First-principles data

Al2C2TiV3(11-20) surface in P3m1, 5.8 Å thin film
functional: PET-OMat-S (machine-learned potential)
E_surf: 2.65 J/m²

H6LiSrTi in F-43m, Ni on the Li site (Ni_Li), 1 out of 4
functional: HSEsol
calculated highest occupied to lowest unoccupied eigenvalue gap: 0.000 eV

Li2NbO6Ta in R3, neutral Li vacancy (V_Li) (site 2 of 2), supercell size: 40 atoms, reference: pure elements
functional: PBE
formation enthalpy: 4.97 eV

Ga5P4As in R3m, (11-20) surface, 3.9 Å film
functional: MACE-MPA-0 (machine-learned potential)
E_surf: 0.63 J/m²

alpha-Ti(0001) surface, 18.6 Å thin film
functional: LDA
electronic DOS in a window of about ±0.2 eV centered on the Fermi energy: 1.423 states/eV per atom

BiNbTe4 in Pmn2_1
functional: PBE+D3(BJ)
average volume per atom: 30.0 Å³ per atom

Al3N6Sc2Y in P2/m
functional: r2SCAN
average distance from Sc to its 6 nearest neighbors: 2.207 Å
average distance from Al to its 6 nearest neighbors: 2.232 Å

CNNbW in P3m1
functional: PBE
electronic DOS in a window of about ±0.4 eV centered on the Fermi energy: 0.264 states/eV per atom